Computed values

interstitial O at the asymmetric 22° grain boundary (10 -9 -1 7)/(5 -11 6 7) in hcp Ru, site ranked 3 of 136 from the most stable by a learned potential, 0.84 solute atoms per nm²; RPBE (remark: not checked against measurements; the solute changed the boundary's structure); segregation energy relative to the most stable bulk Ru site (negative = bound) -2.21 eV